KNaC2N2 (Pmc21) | G0W0+BSE | lowest direct exciton binding energy 4.302 eV | lowest dipole-allowed exciton energy 5.603 eV | n$_{BSE}$(589 nm) 1.330; vs expt.: KNaC2N2 (phase not stated): refractive index = 1.465 (at 589 nm)
BaGa$_{2}$B$_{2}$O$_{7}$ (R32, no. 155) | HSE06+BSE | lowest direct exciton binding energy 1.382 eV | lowest dipole-allowed exciton energy 4.386 eV | n$_{BSE}$(589 nm) 1.694
BeO (P4$_{2}$/mnm, no. 136), ε$_{biax}$ = +4.5% in the (110) plane | HSE06+BSE | lowest direct exciton binding energy 0.621 eV | lowest dipole-allowed exciton energy 7.630 eV | n$_{BSE}$(589 nm) 1.757; vs expt.: unstrained BeO (hexagonal, P63mc): refractive index = 1.72 (at 589 nm); unstrained BeO (wurtzite, P63mc): exciton binding energy = 0.175 eV
MgS$_{2}$ (Pa$\bar{3}$, no. 205), ε$_{biax}$ = +1% in the (001) plane | G0W0+BSE | lowest direct exciton binding energy 0.636 eV
CsK3Cl4 (Cmmm), +4.5% biaxial strain in the (010) plane | HSE06+BSE | lowest direct exciton binding energy 1.205 eV | lowest dipole-allowed exciton energy 4.758 eV | n$_{BSE}$(589 nm) 1.679
Ba$_{2}$AuAlO$_{4}$ (P4/mmm, no. 123) | HSE06+BSE | lowest direct exciton binding energy 0.560 eV
Ca2ScTaO6 (R-3) | HSE06+BSE | lowest direct exciton binding energy 0.641 eV | lowest dipole-allowed exciton energy 4.795 eV | n$_{BSE}$(589 nm) 2.140
SnRaF6 (R-3), P = 6 GPa | HSE06+BSE | lowest direct exciton binding energy 1.880 eV | lowest dipole-allowed exciton energy 6.356 eV | n$_{BSE}$(589 nm) 1.629